First-principles data

HSE06 ΔSCF on r²SCAN geometries run on bixbyite In2O3 (space group Ia-3, #206), Ga_In-F_i, charge -1, on the In site with 6 O at 2.18 Å, atom: O with 1 Ga at 1.92 Å, 3 In at 2.18 to 2.37 Å and 1 F at 2.47 Å, 1.9 Å from the defect (remark: such values missed their lab check) finished: O 1s binding energy shift with respect to the pristine bulk = -0.79 eV